Simulation summary

Q: What does HSE06 give for the Pd-Pt-Pb compound PdPt2Pb2 (R-3m)?
A: The elastic constant C33 is 131.4 GPa, the elastic constant C44 is 34.15 GPa, the Poisson's ratio (Hill average) is 0.438, the longitudinal speed of sound in a polycrystal is 2.972 km/s, the transverse speed of sound in a polycrystal is 0.987 km/s and the elastic Debye temperature is 121.1 K.

Q: What does PBEsol give for ZrTaGaC (P-3m1)?
A: The elastic constant C33 is 276.2 GPa, the elastic constant C44 is 123.3 GPa, the Poisson's ratio (Hill average) is 0.229, the longitudinal speed of sound in a polycrystal is 5.744 km/s, the transverse speed of sound in a polycrystal is 3.406 km/s and the elastic Debye temperature is 453.3 K.

Q: What does PBEsol give for the strontium silver magnesium phosphide Sr3Ag2Mg2P4 (P-3m1)?
A: The elastic constant C33 is 89.04 GPa, the elastic constant C44 is 40.24 GPa, the Poisson's ratio (Hill average) is 0.226, the longitudinal speed of sound in a polycrystal is 5.176 km/s, the transverse speed of sound in a polycrystal is 3.081 km/s and the elastic Debye temperature is 358.8 K.

Task: estimate the BEEF-vdW result for RbY2TlS4 (P-6m2).
Answer: elastic constant C33 76.84 GPa, elastic constant C44 21.08 GPa, Poisson's ratio (Hill average) 0.255, longitudinal speed of sound in a polycrystal 4.092 km/s, transverse speed of sound in a polycrystal 2.345 km/s and elastic Debye temperature 257.0 K

Task: estimate the PBEsol result for the cesium sodium osmium oxide CsNaOsO4 (I-4).
Answer: elastic constant C33 23.98 GPa, elastic constant C44 3.55 GPa, Poisson's ratio (Hill average) 0.346, longitudinal speed of sound in a polycrystal 2.334 km/s, transverse speed of sound in a polycrystal 1.133 km/s and elastic Debye temperature 133.3 K

Task: estimate the PBEsol result for the Ti-Ta-W compound Ti2TaW3 (P3m1).
Answer: elastic constant C33 324.8 GPa, elastic constant C44 87.03 GPa, Drude plasma energy (mean over directions) 5.243 eV, Drude plasma energy (in the basal plane) 5.141 eV, Drude plasma energy (along c) 5.440 eV and resistivity times mean free path, ρλ (mean over directions) 8.044 10⁻¹⁶ Ω m²

Q: What does r2SCAN give for the calcium indium arsenide CaIn2As2 (R-3m)?
A: The elastic constant C33 is 97.91 GPa, the elastic constant C44 is 30.50 GPa, the Poisson's ratio (Hill average) is 0.239, the longitudinal speed of sound in a polycrystal is 4.342 km/s, the transverse speed of sound in a polycrystal is 2.543 km/s and the elastic Debye temperature is 280.0 K.

Task: estimate the PBEsol result for YRuRh2C (P4/mmm).
Answer: elastic constant C33 424.6 GPa, elastic constant C44 108.7 GPa, Poisson's ratio (Hill average) 0.301, longitudinal speed of sound in a polycrystal 6.142 km/s, transverse speed of sound in a polycrystal 3.274 km/s and elastic Debye temperature 452.5 K

Task: estimate the r2SCAN result for the mercury cadmium sulfide HgCd2S3 (I-4m2).
Answer: elastic constant C33 70.95 GPa, elastic constant C44 24.39 GPa, Poisson's ratio (Hill average) 0.376, longitudinal speed of sound in a polycrystal 3.813 km/s, transverse speed of sound in a polycrystal 1.697 km/s and elastic Debye temperature 193.2 K

Task: estimate the PBEsol result for Sr4AsBiO (I4mm).
Answer: elastic constant C33 73.39 GPa, elastic constant C44 25.21 GPa, Poisson's ratio (Hill average) 0.230, longitudinal speed of sound in a polycrystal 3.898 km/s, transverse speed of sound in a polycrystal 2.310 km/s and elastic Debye temperature 247.8 K

Q: What does PBEsol give for CsRbCdZrO4 (I-4)?
A: The elastic constant C33 is 38.32 GPa, the elastic constant C44 is 15.12 GPa, the highest zone-centre vibration of the computed cell is 729.9 cm⁻¹, the Poisson's ratio (Hill average) is 0.391, the longitudinal speed of sound in a polycrystal is 3.392 km/s and the transverse speed of sound in a polycrystal is 1.438 km/s.

Task: estimate the HSE06 result for SiGe4C (P3m1).
Answer: elastic constant C33 227.5 GPa, elastic constant C44 60.53 GPa, Poisson's ratio (Hill average) 0.227, Vickers hardness (empirical estimate) 9.383 GPa, longitudinal speed of sound in a polycrystal 5.996 km/s and transverse speed of sound in a polycrystal 3.563 km/s

Task: estimate the LDA result for Cs2SnCl4Br2 (I4/mmm).
Answer: elastic constant C33 26.25 GPa, elastic constant C44 13.37 GPa, Poisson's ratio (Hill average) 0.282, longitudinal speed of sound in a polycrystal 2.743 km/s, transverse speed of sound in a polycrystal 1.512 km/s and elastic Debye temperature 162.4 K

Task: estimate the LDA result for Cd2SnSiBi4 (I-4).
Answer: elastic constant C33 55.76 GPa, elastic constant C44 22.48 GPa, highest zone-centre vibration of the computed cell 292.6 cm⁻¹, Poisson's ratio (Hill average) 0.328, longitudinal speed of sound in a polycrystal 2.975 km/s and transverse speed of sound in a polycrystal 1.506 km/s

Q: What does PBEsol give for the lutetium scandium indium nitride LuSc2InN4 (I4/mmm)?
A: The elastic constant C33 is 351.4 GPa, the elastic constant C44 is 139.6 GPa, the Poisson's ratio (Hill average) is 0.223, the longitudinal speed of sound in a polycrystal is 7.049 km/s, the transverse speed of sound in a polycrystal is 4.207 km/s and the elastic Debye temperature is 604.2 K.

Q: What does PBEsol give for the Ba-Ga compound Ba2Ga (I4/mcm)?
A: The elastic constant C33 is 37.79 GPa, the elastic constant C44 is 7.01 GPa, the Drude plasma energy (mean over directions) is 2.642 eV, the Drude plasma energy (in the basal plane) is 2.469 eV, the Drude plasma energy (along c) is 2.957 eV and the resistivity times mean free path, ρλ (mean over directions) is 26.38 10⁻¹⁶ Ω m².

Task: estimate the PBEsol result for the lithium thallium gallium sulfide Li2TlGaS4 (I-4).
Answer: elastic constant C33 58.69 GPa, elastic constant C44 26.53 GPa, Poisson's ratio (Hill average) 0.313, longitudinal speed of sound in a polycrystal 3.988 km/s, transverse speed of sound in a polycrystal 2.080 km/s and elastic Debye temperature 249.3 K

Q: What does PBEsol give for Y4C2SbP (P-6m2)?
A: The elastic constant C33 is 186.9 GPa, the elastic constant C44 is 61.35 GPa, the Poisson's ratio (Hill average) is 0.276, the longitudinal speed of sound in a polycrystal is 5.428 km/s, the transverse speed of sound in a polycrystal is 3.017 km/s and the elastic Debye temperature is 366.8 K.

Task: estimate the PBEsol result for the Hf-Mn-Ga compound Hf2Mn3Ga (R-3m).
Answer: elastic constant C33 311.7 GPa, elastic constant C44 88.91 GPa, Poisson's ratio (Hill average) 0.312, longitudinal speed of sound in a polycrystal 5.188 km/s, transverse speed of sound in a polycrystal 2.711 km/s and elastic Debye temperature 374.2 K

Q: What does PBEsol give for CGeSi4 (P3m1)?
A: The elastic constant C33 is 250.3 GPa, the elastic constant C44 is 54.42 GPa, the Poisson's ratio (Hill average) is 0.272, the Vickers hardness (empirical estimate) is 7.920 GPa, the longitudinal speed of sound in a polycrystal is 7.207 km/s and the transverse speed of sound in a polycrystal is 4.034 km/s.

Q: What does LDA give for Sc2SbBi (P63/mmc)?
A: The elastic constant C33 is 116.4 GPa, the elastic constant C44 is 63.91 GPa, the Poisson's ratio (Hill average) is 0.272, the longitudinal speed of sound in a polycrystal is 4.228 km/s, the transverse speed of sound in a polycrystal is 2.368 km/s and the elastic Debye temperature is 269.2 K.

Task: estimate the PBEsol result for the Ti-Mo-Ru-Ir compound TiMoRu3Ir3 (P4mm).
Answer: elastic constant C33 459.7 GPa, elastic constant C44 227.2 GPa, Poisson's ratio (Hill average) 0.272, longitudinal speed of sound in a polycrystal 6.014 km/s, transverse speed of sound in a polycrystal 3.364 km/s and elastic Debye temperature 462.5 K

Q: What does LDA give for the iridium nickel silicide IrNiSi (P42/mmc)?
A: The elastic constant C33 is 414.0 GPa, the elastic constant C44 is 67.41 GPa, the Poisson's ratio (Hill average) is 0.348, the longitudinal speed of sound in a polycrystal is 5.527 km/s, the transverse speed of sound in a polycrystal is 2.667 km/s and the elastic Debye temperature is 376.8 K.

Q: What does PBEsol give for the La-Ir-Al compound LaIr5Al2 (I4/mmm)?
A: The elastic constant C33 is 333.9 GPa, the elastic constant C44 is 117.6 GPa, the Poisson's ratio (Hill average) is 0.281, the longitudinal speed of sound in a polycrystal is 4.835 km/s, the transverse speed of sound in a polycrystal is 2.670 km/s and the elastic Debye temperature is 356.5 K.

Task: estimate the HSE06 result for the lanthanum indium copper silicide La2InCuSi2 (P-6m2).
Answer: elastic constant C33 105.1 GPa, elastic constant C44 51.64 GPa, Poisson's ratio (Hill average) 0.238, longitudinal speed of sound in a polycrystal 4.828 km/s, transverse speed of sound in a polycrystal 2.831 km/s and elastic Debye temperature 325.8 K

Q: What does HSE06 give for the Ti-Pt-In compound TiPtIn (P63/mmc)?
A: The elastic constant C33 is 261.4 GPa, the elastic constant C44 is 13.25 GPa and the Poisson's ratio (Hill average) is 0.402.

Task: estimate the PBEsol result for the tantalum germanide Ta2Ge (I4/mcm).
Answer: elastic constant C33 287.3 GPa, elastic constant C44 119.5 GPa, Poisson's ratio (Hill average) 0.306, longitudinal speed of sound in a polycrystal 4.859 km/s, transverse speed of sound in a polycrystal 2.569 km/s and elastic Debye temperature 335.8 K

Task: estimate the PBEsol result for Zr2Pd4ZnAl (P-3m1).
Answer: elastic constant C33 261.2 GPa, elastic constant C44 42.35 GPa, Poisson's ratio (Hill average) 0.356, longitudinal speed of sound in a polycrystal 5.113 km/s, transverse speed of sound in a polycrystal 2.417 km/s and elastic Debye temperature 316.9 K

Task: estimate the PBEsol result for the Ti-Ag-Ga compound Ti3Ag2Ga (P4/mmm).
Answer: elastic constant C33 191.7 GPa, elastic constant C44 87.20 GPa, Drude plasma energy (mean over directions) 4.733 eV, Drude plasma energy (in the basal plane) 5.525 eV, resistivity times mean free path, ρλ (mean over directions) 8.172 10⁻¹⁶ Ω m² and resistivity times mean free path, ρλ (in the basal plane) 5.978 10⁻¹⁶ Ω m²

Task: estimate the HSE06 result for the Mg-Pt-In compound MgPt2In (P4/mmm).
Answer: elastic constant C33 223.9 GPa, elastic constant C44 75.23 GPa, Poisson's ratio (Hill average) 0.314, longitudinal speed of sound in a polycrystal 4.230 km/s, transverse speed of sound in a polycrystal 2.201 km/s and elastic Debye temperature 288.2 K

Q: What does PBEsol give for the Sc-Pt-Ga compound Sc3PtGa5 (P-62m)?
A: The elastic constant C33 is 192.2 GPa, the elastic constant C44 is 90.23 GPa, the Poisson's ratio (Hill average) is 0.233, the longitudinal speed of sound in a polycrystal is 5.321 km/s, the transverse speed of sound in a polycrystal is 3.139 km/s and the elastic Debye temperature is 402.2 K.

Task: estimate the PBEsol result for the Hf-Bi compound Hf3Bi2 (R-3m).
Answer: elastic constant C33 148.1 GPa, elastic constant C44 45.22 GPa, Poisson's ratio (Hill average) 0.291, longitudinal speed of sound in a polycrystal 3.292 km/s, transverse speed of sound in a polycrystal 1.787 km/s and elastic Debye temperature 205.0 K